First-principles data

[r²SCAN+U] RbFeF3 (Cmmm): closest Fe–F contact distance = 2.07 Å, closest Rb–F contact distance = 2.88 Å
[r²SCAN+U] RbCoF4 (P-1): closest Co–F contact distance = 1.80 Å, closest Rb–F contact distance = 2.87 Å
[r²SCAN+U] GeW6O18 (Amm2): closest W–O contact distance = 1.78 Å, closest Ge–O contact distance = 1.84 Å
[r²SCAN+rVV10] In2P2S6 (Pc): closest P–S contact distance = 1.98 Å, closest In–S contact distance = 2.55 Å
[DFT-r2SCAN] Y4SiAs2Se (I-4m2): closest Y–As contact distance = 2.87 Å, closest Y–Si contact distance = 2.90 Å, closest Y–Se contact distance = 2.91 Å
[DFT-r2SCAN] CaMg2Cu4 (I4/mmm): first-neighbor distance r(Cu–Cu) = 2.43 Å, first-neighbor distance r(Mg–Mg) = 2.70 Å, closest Ca–Cu contact distance = 2.95 Å
[r²SCAN+rVV10] BaAsSe3 (Pna21): closest As–Se contact distance = 2.32 Å, closest Ba–Se contact distance = 3.29 Å
[DFT-r2SCAN] CsAgBiF6 (P1): closest Ag–F contact distance = 2.05 Å, closest Bi–F contact distance = 2.10 Å, closest Cs–F contact distance = 2.89 Å